Computed values

## Zn2Rh5SiB2 (P4/mbm, #127)
r²SCAN results
4d orbital population per Rh atom (occupied states): 8.4
mean energy of the filled rhodium 4d states measured from the Fermi level: -3.37 eV
3d orbital population per Zn atom (occupied states): 10
mean energy of the filled zinc 3d states measured from the Fermi level: -7.54 eV
3p orbital population per Si atom (occupied states): 2.7
mean energy of the filled silicon 3p states measured from the Fermi level: -4.90 eV

## Pu3F8 (Pm-3m, #221)
r2SCAN+U results
6d orbital population per Pu atom (occupied states): 0.8
mean energy of the filled plutonium 6d states measured from the Fermi level: -8.24 eV
5f orbital population per Pu atom (occupied states): 5.5
mean energy of the filled plutonium 5f states measured from the Fermi level: -1.77 eV
2p orbital population per F atom (occupied states): 5.5
mean energy of the filled fluorine 2p states measured from the Fermi level: -7.60 eV